Within DFT (LDA), rhombohedral ordered AlP0.2As0.2Sb0.6 [R3m] is found to have a CBM effective mass of 0.12 m0.
the cubic YScPt2 (110) surface [Fm-3m] (9.5-Å-thick slab) was studied in optB88-vdW, where its electronic density of states near the Fermi level (within about 0.2 eV) equals 0.628 states/eV per atom.
Within HSE03, Cr3Si-type Nb3Pt (remark: doubtful: the average over energy may be far from the value at the Fermi level itself, and can even change the other way) is found to have an electronic density of states near the Fermi level (within about 0.4 eV) of 0.970 states/eV per atom.
Bi substituting for Zr (site 1 of 2) in Hf3Zr4TaN8 [R-3m] (1 in 8) was studied in vdW-DF2 (remark: doubtful: it includes the strain energy of another functional's geometry), where its substitution energy E_sub equals 6.6 eV.
Within DFT (PBEsol), LaPdGa [P-62m] is found to have a formation energy from the elements of -0.8 eV per atom.
Within DFT (r2SCAN), SrB2C2 [I4/mcm] is found to have a harmonic average of the effective mass of holes over crystal directions of 0.513 m0.
the tetragonal Ti4CuBi2 (100) surface [I4/mcm] (10.5-Å-thick slab) was studied in DFT (PBEsol), where its electron work function equals 4.2 eV.
the tetragonal Ti5Co4Al (110) surface [P4/mmm] (6.1-Å-thick slab) was studied in DFT (PBEsol), where its electron work function equals 4.2 eV.